DFT results

According to DFT (r2SCAN), CaCu3Pt4O12 (calcium copper platinum oxide) (space group No. 204) has a Curie Weiss temperature of -37 K.
According to DFT (r2SCAN), Hf6MnSb2 (hafnium manganese antimonide) (space group No. 189) has a mean Bader charge (Hf) of 0.94 e, a mean Bader charge (Mn) of -1.93 e and a mean Bader charge (Sb) of -1.85 e.
According to DFT (r2SCAN), CaCu3Al2 intermetallic (space group No. 65) has a resistivity times mean free path along worst axis of 13.9 ×10⁻¹⁶ Ω m².
At the DFT (r2SCAN) level, PdAgZn2 intermetallic (space group No. 225) shows a unscreened plasma energy of free electrons of 9.01 eV, a plasmonic quality −ε1/ε2 at 633 nm of 10, a sunlight absorbed by an opaque piece of 15 %, a daylight through a 10 nm film of 67 % and a mean interband ε2 from 800 to 2500 nm of 2.7.